Task: estimate the DD-RSH-CAM result for Mo2ZrO8 [Pmn2_1] (-1% uniaxial strain along [001]).
Answer: calculated smallest direct gap 6.583 eV

Task: estimate the HSE result for Au2Tl2Se3S [Amm2] (+1.2% uniaxial strain along [010]) (remark: doubtful).
Answer: calculated smallest direct gap 1.277 eV